Computed values

* MgW2O6 [Pmn21], point defect S_{O} (site 1 of 4), 1 in 24: hybrid DFT (HSE06) DOS near E_F (about ±0.4 eV) 0.256 states/eV per atom
* TaMo3Se8 [P-6m2], point defect Te_{Se} (site 4 of 4), 1 in 24: rev-vdW-DF2 DOS near E_F (about ±0.4 eV) 0.236 states/eV per atom
* WMo9Ge6 [C2], neutral point defect N_{i}, 32-atom cell: hybrid DFT (HSE06) DOS near E_F (about ±0.4 eV) 0.532 states/eV per atom
* Hf4Ti3C2N5 [R3m], point defect P_{N} (site 2 of 5), 20% P: hybrid DFT (HSE06) DOS near E_F (about ±0.4 eV) 0.255 states/eV per atom
* rutile vanadium dioxide, point defect Pb_{V}, 1 in 8: DFT (r2SCAN) DOS near E_F (about ±0.4 eV) 0.349 states/eV per atom, spin polarization near E_F 98.33 %, total spin magnetic moment of the cell 7 μ_B, maximum site-projected spin moment 1.076 μ_B
* SrRh6As4 [P-6m2], point defect Sn_{As} (9-fold site), 1 in 12: r2SCAN+SOC DOS near E_F (about ±0.4 eV) 0.474 states/eV per atom
* Rh3S8 [R-3]: DFT (LDA) DOS near E_F (about ±0.4 eV) 0.348 states/eV per atom
* PtPd3Bi8 [R-3]: v2-sregTM DOS near E_F (about ±0.4 eV) 0.457 states/eV per atom
* La2CdHgSi2 [C2]: WC DOS near E_F (about ±0.4 eV) 0.608 states/eV per atom
* Ti4TaC4 [I4/m], neutral point defect C_{i}, 36-atom cell: r2SCAN+SOC DOS near E_F (about ±0.4 eV) 0.287 states/eV per atom
* W4Mo3 [R3m], neutral point defect Vac_{W} (next to 1 Mo and 7 W), 28-atom cell: DFT (r2SCAN) DOS near E_F (about ±0.4 eV) 0.506 states/eV per atom
* Ti2Ge [I4/mcm]: DFT (r2SCAN) DOS near E_F (about ±0.4 eV) 0.591 states/eV per atom